DFT results

HfO2 in Pca2_1, no. 29, Cr_i center, with the pure elements as reservoirs; HSE06 (remark: a lower state may be missing; a hybrid suits this metal reservoir poorly; not checked against measurements); formation energy E_f of the defect with charge 0 for a Fermi level at the top of the valence band 5.53 eV
L12 Pd3Sn, r2SCAN structure; r2SCAN; average carrier speed at the Fermi level 4.43 ×10⁵ m/s
Gd–Ce co-doped polar o-phase ZrO2 (Pca2_1) with Gd on 6.25% and Ce on 3.12% of cation sites, compensated by vacancies on 1.56% of O sites, stress-free, one quasi-random Zr29Gd2CeO63 cell, lowest unconstrained path found for polarization reversal in 32 formula units; r2SCAN (remark: not checked against measurements); ferroelectric switching barrier 26.3 meV per formula unit
β-Si3N4, O_i–H_i, charge +1, atom: N with 1 O at 1.49 Å and 3 Si at 1.88 to 1.89 Å, 1.5 Å from the defect; r2SCAN; ground-state q_Bader(N) -1.45 e; defect-induced change in the Bader charge on nitrogen 0.86 e
alpha-quartz SiO2, Pb_Si center, charge +1, spin 1/2, about C1 symmetry, nucleus: O with 1 Si at 1.70 Å and 1 Pb at 2.21 Å, with the most spin; PBEsol on HSE06 geometries (remark: HSE06, which gave the structure, may spread the hole too far); isotropic ¹⁷O hyperfine constant A_iso -15.0 MHz; uniaxial hyperfine constant b of the oxygen-17 nucleus (A∥ = a + 2b) -70.5 MHz; ¹⁷O quadrupole coupling constant -4.59 MHz; integrated spin magnetization in the atom's Voronoi volume 0.489 electrons
gaseous NI3, name: nitrogen triiodide; PBE0-D3(BJ)//ωB97X-D3(BJ); vertical ionization energy 8.56 eV
hydrogen-terminated (100) surface of Si0.5Ge0.5 (2×1 reconstruction, one H per dimer atom), reaction Si-H* + AlMe2(OiPr) → Si-AlMe(OiPr)* + CH4 (ligand exchange on a hydrogen-ended surface), 1.22 nm² cell; ωB97M-V//r2SCAN+rVV10 with a CCSD(T) cluster correction (remark: not checked against measurements; one random arrangement of the alloy); E_a (relative to the adsorbed state) 1.46 eV; ΔE‡ measured from the infinitely separated reactants 0.82 eV; activation energy of the reverse reaction starting from the adsorbed products 1.91 eV; overall activation energy, largest rise from any state to a later one, with desorption included 1.46 eV
surface reaction ScI3(ads) → ScI2(ads) + I(ads) on ScSi(010) with mixed Sc/Si termination (c < a < b); harmonic transition-state theory on RPBE//rev-vdW-DF2 (remark: the program warned about an electronic state); log10 of the backward rate constant in site⁻¹ s⁻¹ at 300 °C and unit coverages 9.0
tetragonal (P42/nmc) HfO2 with uncompensated O vacancies on 3.12% of the O sites, clamped to the polar phase's (111) plane at 0% biaxial strain, in its own lowest orientation, Hf32O62 cell; LDA (remark: not checked against measurements); minimum pseudocubic lattice parameter 4.995 angstrom; intermediate pseudocubic lattice parameter 4.995 angstrom; longest pseudocubic lattice constant 5.106 angstrom
the reaction TiH(CH3)Cl2* → Ti(CH3)Cl2* + H* on Al-terminated γ-TiAl(110); harmonic transition-state theory on r2SCAN+rVV10//rev-vdW-DF2 (remark: the same calculation in rev-vdW-DF2 missed its lab check on barriers; the slab's lower magnetic state isn't used); log10 of the rate constant of the forward reaction in s⁻¹ at 200 °C 8.6; log10 of the rate constant of the forward reaction in s⁻¹ at 300 °C 9.5; log10 of the rate constant of the forward reaction in s⁻¹ at 400 °C 10.1
O vacancy with added 2 H near the interface of amorphous Al2O3 on β-Ga2O3(-201), 1.1 Å into the amorphous Al2O3 from interface 1; HISS (remark: one site in one model; the passivant doesn't stay bonded at the defect; a nearby site is lower; a lower state of another sort isn't counted; includes a wider rearrangement of the stack; its depth differs with its charge; the same calculation in HSE06 missed its lab check); charge transition level (CTL) +4/+2 with the β-Ga2O3 VBM set to zero 2.51 eV
In-Ga-Zn oxide (amorphous, 5:1:3 metal atomic ratio), Ga atom (bonded to 4 O; 2.54 Å from the defect) at interstitial H (charge +1; as a hydroxyl; nearest metals Zn at 2.2 Å, Ga at 2.5 Å, In at 2.7 Å, In at 2.7 Å and In at 2.7 Å); r2SCAN (remark: such values missed their lab check; a learned potential made the glass; the structure isn't a minimum in HSE06); ⁷¹Ga C_Q 22.6 MHz; quadrupolar asymmetry parameter η_Q 0.54
a Si dangling bond (backed by two Si and one O) near the interface of Al2O3 on Si(001), 0.6 Å into the Si from interface 1, the upper (001) face of Si against Al2O3, total charge +1, reaction: Si-H + H in a bond of the channel → bare Si + H2; HISS (remark: one path at one site in one model; an end point may not be fully relaxed; more than one step, with one saddle converged; the path dips below its end; the same calculation in HSE06 missed its lab check); back-reaction barrier, E_b,rev 0.74 eV
TiB2 in P6/mmm, no. 191, Al_B center; PBEsol on r2SCAN geometries (remark: not checked against measurements; may not be converged with the cell's size); dissolution energy of Al with elemental bulk Al and B as reference states 4.74 eV
H/Si(001)-(2×1) with ε∥ = +1.5%, reaction PH3(g) + H* → PH2* + H2(g) (exchange with a surface group; the two bonds swap partners) at a surface Si atom, 2.44 nm² cell; RPBE//r2SCAN+rVV10 (remark: not checked against measurements); E_a (relative to the adsorbed state) 2.08 eV; ΔE‡ measured from the infinitely separated reactants 2.29 eV; activation energy of the reverse reaction starting from the adsorbed products 2.34 eV; overall activation energy, largest rise from any state to a later one, with desorption included 2.29 eV
a-InGaZnO4 (cooling rate 270 K/ps), O atom (bonded to 3 Ga; 2.78 Å from the defect) at an O vacancy holding one H (charge +1; as H on metal; the missing O was bonded to 1 In, 1 Ga and 2 Zn; nearest metals Ga at 1.9 Å, In at 2.2 Å, Zn at 2.3 Å, Zn at 2.5 Å and Zn at 3.6 Å); r2SCAN (remark: such values missed their lab check; a learned potential made the glass; includes a lasting rearrangement of the glass); ¹⁷O NMR quadrupolar coupling parameter C_Q 5.05 MHz; quadrupolar asymmetry parameter η_Q 0.29
wurtzite AlN in P6_3mc, no. 186, B_Al center, in its lowest form at each charge; DD-r2SCAN (remark: not checked against measurements); P_min (q = +1, E_F at VBM), lowest principal value of the elastic dipole tensor P_ij (P > 0 for expansion) -13.1 eV; intermediate principal value of the elastic dipole tensor (positive = expansive) for charge state +1, Fermi level at the VBM -8.0 eV; largest principal elastic dipole component, q = +1, Fermi level referenced to and set at the VBM (positive sign for lattice dilation) 1.2 eV
CH2C(CH)CH* dissociation to CH2CCH* + CH* over the Ru/Si-terminated CsCl-type RuSi(110) slab; rev-vdW-DF2; carbon–carbon distance in the transition structure (bond being broken) 2.05 angstrom; ν‡ (magnitude of the imaginary frequency, fixed slab) 477 1/cm; transition-state net Bader charge of the adsorbate -1.88 e; E_ZPE(TS) − E_ZPE(IS) -0.07 eV
amorphous In-Ga-Zn oxide (In:Ga:Zn = 1:3:2), Zn atom (bonded to 4 O; 3.91 Å from the defect) at an O vacancy (charge 0; the missing O was bonded to 1 In, 1 Ga and 1 Zn; nearest metals Zn at 1.5 Å, Ga at 1.6 Å, In at 2.5 Å, Ga at 3.1 Å and Ga at 3.1 Å); r2SCAN (remark: such values missed their lab check; a learned potential made the glass); nuclear quadrupole coupling constant C_Q of ⁶⁷Zn 16.4 MHz; quadrupolar asymmetry parameter η_Q 0.45
gaseous As(vinyl)2⁺, singlet, cation of: divinylarsenic; ωB97X-D3(BJ); As partial atomic charge (Hirshfeld) 0.55 e; Hirshfeld charge on each vinyl ligand 0.23 e
bond scission of adsorbed COH that gives CO* and H* on rhodium (211); optB88-vdW//rev-vdW-DF2 (remark: not checked against measurements); ΔE_r (each adsorbed species calculated separately) -0.95 eV
the reaction Ti(CH3CH(CH3)O)(NH)* → Ti(CH3CH(CH3)OH)N* on N/Ti-terminated TiN(100); optB88-vdW//rev-vdW-DF2 (remark: this method puts whole depositions too far uphill); ΔE_r (each adsorbed species calculated separately) 2.04 eV
the gas-phase oxygen transfer CoCp(CO) + N2O → CoOCp(CO) + N2; r2SCAN-D4//ωB97X-D3(BJ) (remark: the same calculation in ωB97M-V missed its lab check on activation energies; part of the path wasn't followed, so the barrier may be higher); enthalpy of the activated complex at 298 K relative to the separated-reactant asymptote (triplet route, elementary step 1 of 2) 53.1 kJ/mol
parallel bilayer of boron phosphide on WS2 sliding from AbA Bc to AbA Ca stacking, sites lettered from the bottom, anions in capitals, strained to a common lattice; LDA (remark: not checked against measurements); unit cell length a 3.156 angstrom
YNb6Sn6 in P6/mmm, no. 191, r2SCAN structure; PBEsol + Boltzmann transport with a constant mean free path (remark: the same calculation in r2SCAN missed its lab check); weak-field ordinary Hall coefficient at 295 K with the magnetic field along the a axis -14.7 ×10⁻¹⁰ m³/C; ordinary part of the weak-field Hall coefficient at 295 K for H//c (R_H < 0 if electron-like) -4.07 ×10⁻¹⁰ m³/C; ordinary Hall effect (OHE) coefficient averaged over orientations at 295 K (weak field, negative for electrons) -11.1 ×10⁻¹⁰ m³/C
bare, unpassivated NiSi(010) (space group No. 62, Pnma setting, b shortest), surface Ni atom (bonded to 4 Si, and to Se of the adsorbate; 0.1 Å above the adsorbate-free surface's top heavy atom) beside reacted H2Se (split into Se (on Ni and Si) and 2 × H (on Si)), coverage 0.89 per nm²; RPBE ΔSCF on r2SCAN+rVV10 geometries (remark: its lab check passed, but had no case like this; the thin slab distorts; the surface is metastable, as it has a lower form; its calibration, in a metal, may not carry over; other products may be lower); Ni 2p3/2 BE (vs. E_F, one-point calibration to experiment) 852.97 eV
reaction Al(CH3CH(CH2)CH3)3* → Al(CH3CH(CH2)CH3)2* + CH3CH(CH2)CH3* on Al-terminated θ-CuAl2(001) precovered with 1.6 CH3CH(CH2)CH3 per nm², 1.83 nm² cell; RPBE//rev-vdW-DF2 (remark: the layer rearranges into a lower form than its reference; an adsorbed state may be short-lived; it may split as it lands; counts from the reactant's rearranged layer; the top may be too high, as its layer is in a higher form than the reactant's; no saddle, as the path falls straight to the products; the reactant is unbound in this method, so this means little); maximum energy along the proposed reaction path, relative to the adsorbed reactant 0.42 eV
Al(CH2CHCH2)(C2H5)2 adsorbed on IrAl(110) exposing both Al and Ir atoms; r2SCAN+rVV10//rev-vdW-DF2 (remark: the same calculation in rev-vdW-DF2 missed its lab check on binding energies); Gibbs free energy change on adsorption (harmonic) at 200 °C and 10 Pa -1.78 eV; Gibbs free energy change on adsorption (harmonic) at 300 °C and 10 Pa -1.45 eV; Gibbs free energy change on adsorption (harmonic) at 400 °C and 10 Pa -1.13 eV
HfRhSi in Pnma, no. 62, r2SCAN structure, axes b < a < c; PBEsol + Boltzmann transport with a constant mean free path (remark: the same calculation in r2SCAN missed its lab check; a component's sign depends on the scattering that is assumed); weak-field ordinary Hall coefficient at 295 K with the magnetic field along the a axis -0.705 ×10⁻¹⁰ m³/C; normal Hall coefficient at 295 K (low field along b, negative for n-type conduction) 2.28 ×10⁻¹⁰ m³/C; ordinary part of the weak-field Hall coefficient at 295 K for H//c (R_H < 0 if electron-like) 0.866 ×10⁻¹⁰ m³/C; ordinary Hall effect (OHE) coefficient averaged over orientations at 295 K (weak field, negative for electrons) 0.814 ×10⁻¹⁰ m³/C
gas-phase dissociation MoCl4(NEtMe) → MoCl4 + NEtMe; r2SCAN-D4//ωB97X-D3(BJ) (remark: not checked against measurements); BDE(0 K) 1.78 eV
bare Mo(110) slab, surface Mo atom (bonded to 10 Mo, and to N of the adsorbate; level with the adsorbate-free surface's top heavy atom) beside reacted trisilylamine (split into H7NSi3 (on Mo) and 2 × H (on Mo)), coverage 0.89 per nm²; PBEsol ΔSCF on r2SCAN+rVV10 geometries (remark: its lab check passed, but had no case like this; other products may be lower); Mo 3d5/2 BE (vs. E_F, one-point calibration to experiment) 227.77 eV; Mo 3d5/2 CLS relative to the substrate component -0.12 eV
gas-phase reaction CuCl(PEt3) → CuCl + PEt3; ωB97M(2)//PBE0-D3(BJ) (remark: this method missed its lab check); DH_298 (bond dissociation enthalpy) 250.7 kJ/mol